Computed values

At the DFT (r2SCAN) level, a C atom occupying a B lattice site (CB) (site 1 of 2) in B6CrTa2 (space group P6/mmm, No. 191) (1 out of 24) shows a density of states within about 0.4 eV of the Fermi level of 0.264 states/eV per atom, a spin polarisation near the Fermi level of 2.82 %, a net spin moment of the cell of 9.716 μB and a largest spin moment on one atom of 2.493 μB.
According to DFT (r2SCAN), the (0001) surface of Pt2In3 (space group P-3m1) (5.5 Å film) has a surface energy of 0.95 J/m2.
At the hybrid DFT (HSE06) level, Be substituting for Pd in VPd3 (space group Pm-3m) (1 in 24) (remark: doubtful: the cells may be in different spin or electronic states, so their differences needn't come from the stated change) shows a density of states within about 0.4 eV of the Fermi level of 0.339 states/eV per atom and a spin polarisation near the Fermi level of 21.11 %.
At the MACE-MPA-0 (machine-learned potential) level, CuHfPd (space group P4/mmm, No. 123) shows a volume of 16.3 Å³/atom.
According to PET-OMat-S (machine-learned potential), neutral antisite Pt on the Ca sublattice (PtCa) in CaGa2Pt2 (space group P4/nmm, No. 129) (30-atom supercell, elemental reference states) has a defect formation energy of 2.84 eV.
According to DFT-PBEsol, Cu2Se3Ti (space group Cm, No. 8) (remark: doubtful: it relaxed to a cell whose proportions differ from the given one's by over 8%) has a computed band gap of 0.36 eV.
At the DFT (r2SCAN) level, Ca3CuPd (space group P21/m, No. 11) shows a lattice constant a of 7.894 Å, a lattice constant b of 4.220 Å, a lattice constant c of 8.337 Å, a density of 3.717 g/cm³, a mean distance to the nearest neighbour of 2.874 Å and a β of the conventional cell of 111.0 °.
According to r2SCAN+rVV10, Ta4Mo2C5 (space group C2) has an energy of formation of -0.53 eV/atom.